formula & case & functional & remark & principal ⁹¹Zr hyperfine value (smallest in size) [MHz] & principal ⁹¹Zr hyperfine value (middle in size) [MHz] & principal ⁹¹Zr hyperfine value (largest in size) [MHz] \\
\hline
m-zirconium(IV) oxide & point defect Co$_{\mathrm{Zr}}$, charge 0, spin 5/2, about C1 symmetry, nucleus: Zr with 7 O at 2.05 to 2.26 Å, 3.8 Å from the atom with the most spin & HSE06 hybrid DFT & hardly checked against measurements for such a metal; the isotropic part is numerically unsure by about 3 MHz; the isotropic part lacks core polarization & -3.22 & -3.34 & -5.08 \\